First-principles data

PuPt (#63)
functional: PBEsol
volume: 22 Å³ per atom